{"formula": "oxidation of SiF3–GeH3 (SiGe model cluster) at the Si–Ge bond by CH3COOOH(aq)", "case": "alternative path (not the lowest found) via multi-step oxidation, 3 extra explicit waters, 1 M etchant", "xc": "ωB97M-V/C-PCM//B3LYP-D4", "remark": "this method missed its lab check; ωB97M-V's barriers for Ge and SiGe are far above those from measured etch rates", "Gibbs free energy barrier at 25 °C (largest rise from the reactants or any preceding minimum) [kJ/mol]": 65.6}
{"formula": "SiO2(0001) (α-quartz, 9.7 geminal SiOH/nm²)", "case": "etch step (*O)SiF3 + CF4(g) → *OCF3 + SiF4(g) (CF4 breaking the last Si-O back bond; once the site has reacted with 1 HF), A_cell = 1.44 nm²", "xc": "HSE06-D3(BJ)//r2SCAN+rVV10", "remark": "not checked against measurements", "overall reaction energy (isolated reactants to isolated products) [eV]": 0.26}
{"formula": "cubic boron nitride", "case": "H interstitial, defects of charge +1 at 1 × 10²⁰ cm⁻³, no scattering by free electrons or holes", "xc": "r2SCAN + T-matrix and Boltzmann transport", "remark": "this method missed its lab check on dopants that give free carriers; the defect's scattering is probably a little low; rough, as an atom is too loosely held to be harmonic", "decrease in the lattice contribution to the thermal conductivity at 300 K [%]": 44, "extra thermal resistivity at T = 300 K [m K/kW]": 0.98}
{"formula": "Co4 cluster on Pt(111)", "case": "most stable 3D or vertical isomer", "xc": "r2SCAN+rVV10", "minimum Co-Co interatomic distance in the cluster [Å]": 2.30, "shortest distance to a surface Pt atom [Å]": 2.47, "Σq_Bader over the cluster atoms [e]": 1.36, "net Hirshfeld spin moment of the cluster [Bohr magnetons]": 8.9, "energy to detach the cluster from the support with its shape held frozen (positive if bound) [eV]": 9.44}